Simulation summary

| crystal | symmetry | system | functional | result |
|---|---|---|---|---|
| InNbPt$_6$ | P4/mmm, tetragonal | - | DFT-r2SCAN | electronic density of states near the Fermi level (within about 0.4 eV) 0.351 states/eV per atom |
| MoSe$_4$Ti | C2/m, monoclinic | - | HSE03 | electronic density of states near the Fermi level (within about 0.4 eV) 0.419 states/eV per atom |
| Hf5ZrFeSn2 | Amm2 | - | DFT-r2SCAN | E$_f$ -0.31 eV per atom |
| AlZn$_3$ | P4/mmm, tetragonal | - | DFT-PBEsol | elastic constant C$_{33}$ 152.9 GPa; elastic constant C$_{44}$ 8.95 GPa; ν (Hill average) 0.378 |
| LuSeO3F | P21/m | (010) surface, 10.3 Å film | DFT-HSE06 | theoretical smallest valence-to-conduction band gap at the same k-point 5.346 eV |
| Ti5Al2CN2 | R-3m | neutral N-on-C antisite, 40-atom cell | optPBE-vdW | electronic density of states near the Fermi level (within about 0.4 eV) 0.458 states/eV per atom |
| F$_6$TiY | Fm-3m, cubic | - | DFT-PBEsol | net spin moment 0.12 μB per atom |
| Pt$_2$RhZn$_4$ | I4/mmm, tetragonal | neutral Rh-site vacancy, calculated in a cell of 28 atoms | r2SCAN-L | electronic density of states near the Fermi level (within about 0.4 eV) 0.347 states/eV per atom |